First-principles data

1. SrCaTi2O6 (space group Pmc21): DFT-r2SCAN phonon cutoff frequency 829 cm⁻¹, arithmetic mean of the phonon frequencies 335 cm⁻¹, Debye temperature from the first moment of the phonon density of states 643 K, max. phononic bandgap width 123 cm⁻¹, zero-point energy correction 62.4 meV atom⁻¹, isochoric specific heat capacity (298 K) 0.616 J/(g K)